the reaction PF3* → PF2* + F* on Al/Co-terminated CoAl(110) was studied in optB88-vdW//rev-vdW-DF2 (remark: the same calculation in rev-vdW-DF2 missed its lab check), where its activation barrier from the adsorbed reactant equals 0.75 eV and its energy of the transition state relative to the gas-phase reactant equals -1.15 eV.
Within PBE0-D3(BJ)//ωB97X-D3(BJ), the gas-phase dissociation TaCl3(OEt) → TaCl3 + OEt (remark: not checked against measurements; a ground state's spin is unsure; a structure keeps a stray imaginary mode) is found to have a bond dissociation energy at 0 K of 4.45 eV.